First-principles data

r²SCAN gives a neutral Co vacancy (next to 2 Co and 10 Pt) in Co3Pt13 in Amm2 (32-atom cell) a mean radial displacement of the defect's first coordination shell (positive outward) of 0.001 Å and a greatest distance moved by any host atom of 0.119 Å.
r²SCAN predicts that a neutral calcium-on-strontium antisite defect (Ca_Sr) in SrCa2Ir in Cmcm (24-atom host supercell) has a mean radial displacement of the defect's first coordination shell (positive outward) of 0.000 Å and a greatest distance moved by any host atom of 0.118 Å.
r²SCAN predicts that a neutral gold vacancy defect (Vac_Au) (4-fold site) in La2Au3ZnGa4 in P-4m2 (30-atom host supercell) has a mean radial displacement of the defect's first coordination shell (positive outward) of -0.070 Å and a greatest distance moved by any host atom of 0.138 Å.
r²SCAN gives a neutral gallium vacancy defect (Vac_Ga) in InGaAl2N4 in P-42c (32-atom host supercell) a mean radial displacement of the defect's first coordination shell (positive outward) of 0.351 Å and a greatest distance moved by any host atom of 0.354 Å.
r²SCAN gives a neutral oxygen vacancy defect (Va_O) (site 4 of 4) in HfTiV2O8 in Imm2 (36-atom host supercell) a mean radial displacement of the defect's first coordination shell (positive outward) of 0.254 Å and a greatest distance moved by any host atom of 0.341 Å.
r²SCAN gives a neutral boron vacancy defect (Vac_B) (site 3 of 3) in Mo2Ir3B5 in Imm2 (50-atom host supercell) a mean radial displacement of the defect's first coordination shell (positive outward) of -0.050 Å and a greatest distance moved by any host atom of 0.090 Å.
r²SCAN gives a neutral nickel vacancy defect (Vac_Ni) (8-fold site) in SrY2Ni4Ga2 in C2/m (27-atom host supercell) a mean radial displacement of the defect's first coordination shell (positive outward) of -0.013 Å and a greatest distance moved by any host atom of 0.204 Å.
r²SCAN predicts that a neutral N vacancy in Hf5TaC4N2 in P-3m1 (36-atom cell) has a mean radial displacement of the defect's first coordination shell (positive outward) of 0.067 Å and a greatest distance moved by any host atom of 0.082 Å.
r²SCAN predicts that a neutral Cu-on-Ag antisite (site 1 of 4) in Ag7Cu in P-1 (24-atom cell) has a mean radial displacement of the defect's first coordination shell (positive outward) of -0.046 Å and a greatest distance moved by any host atom of 0.066 Å.
r²SCAN gives a neutral zinc vacancy defect (Vac_Zn) in Mg2ScZn in F-43m (32-atom host supercell) a mean radial displacement of the defect's first coordination shell (positive outward) of -0.026 Å and a greatest distance moved by any host atom of 0.032 Å.
HSE predicts that a neutral tin vacancy defect (Vac_Sn) in Al2SnO5 in Cmcm (48-atom host supercell) has a mean radial displacement of the defect's first coordination shell (positive outward) of 0.094 Å and a greatest distance moved by any host atom of 0.193 Å.
GGA-PBEsol predicts that a neutral cobalt vacancy defect (Vac_Co) (4-fold site) in La2Co3PtAs4 in P-4m2 (30-atom host supercell) has a mean radial displacement of the defect's first coordination shell (positive outward) of 0.095 Å and a greatest distance moved by any host atom of 0.117 Å.
r²SCAN predicts that a neutral boron vacancy defect (Vac_B) (next to 1 As and 3 P) in B4P3As in Amm2 (32-atom host supercell) has a mean radial displacement of the defect's first coordination shell (positive outward) of 0.048 Å and a greatest distance moved by any host atom of 0.137 Å.
r²SCAN predicts that a neutral indium vacancy defect (Vac_In) (site 5 of 5) in ScIn5N6 in P3m1 (36-atom host supercell) has a mean radial displacement of the defect's first coordination shell (positive outward) of 0.271 Å and a greatest distance moved by any host atom of 0.289 Å.
GGA-PBEsol predicts that a neutral Ge-on-Se antisite in Ge4SSeTe2 in R3m (32-atom cell) has a mean radial displacement of the defect's first coordination shell (positive outward) of -0.126 Å and a greatest distance moved by any host atom of 0.136 Å.
r²SCAN predicts that a neutral aluminum vacancy defect (Vac_Al) in Sc3InAl2N6 in C2/m (36-atom host supercell) has a mean radial displacement of the defect's first coordination shell (positive outward) of 0.183 Å and a greatest distance moved by any host atom of 0.248 Å.